Simulation summary

According to GW (G0W0@PBE), CdZnSeTe [Pmm2] (-2.4% biaxial strain in the (100) plane) has a computed band gap of 1.26 eV.
At the HSE06 hybrid DFT level, orthorhombic perovskite MgTiO3 [Pnma, no. 62] shows a computed band gap of 3.96 eV. As measured, MgTiO3 (geikielite, R-3) has a band gap of 3.7 eV.
According to GW (G0W0@PBEsol), SrCa2F6 [I4/mmm] has a computed band gap of 10.38 eV.
At the DFT-LDA level, Fe4Mn [Fmmm] shows a computed band gap of 0.00 eV.
At the DFT (PBE) level, the niobium telluride NbTe4 [P4/mcc, no. 124] shows a computed band gap of 0.00 eV. Experiment gives it a band gap of 0 eV (metallic, no gap).
According to LDA+SOC, the tin molybdenum sulfide SnMoS4 [P-6m2, no. 187] ((0001)-plane biaxial strain: -0.75%) (remark: doubtful: the gap is so narrow that the bands may be crossed or inverted) has a computed band gap of 0.02 eV.
According to GW (G0W0@PBE), rutile (TiO2) ((001)-plane biaxial strain: +1.5%) has a computed band gap of 3.23 eV. Experimentally, unstrained TiO2 (rutile, P42/mnm) has a band gap of 3.0 eV (bulk).
According to HSE06@PBE, the indium aluminum phosphide InAl5P6 [P3m1, no. 156] has a computed band gap of 2.08 eV.